DFT results

When Ba3SrAu2O (space group Immm, no. 71) is calculated with MACE-MPA-0 (machine-learned potential) (remark: doubtful: the cell and its end members may not have kept one structure), the ΔH_mix relative to Ba4Au2O (I4/mmm) and Sr4Au2O (I4/mmm) is -20.48 meV/atom.
When Ba2Sr2Au2O (space group I4/mmm, no. 139) is calculated with r²SCAN (remark: doubtful: the cell and its end members may not have kept one structure), the ΔH_mix relative to Ba4Au2O (I4/mmm) and Sr4Au2O (I4/mmm) is 69.02 meV/atom.
When BaSr3Au2O (space group Immm, no. 71) is calculated with TM (remark: doubtful: it includes the strain energy of another functional's geometry), the ΔH_mix relative to Ba4Au2O (I4/mmm) and Sr4Au2O (I4/mmm) is 40.71 meV/atom.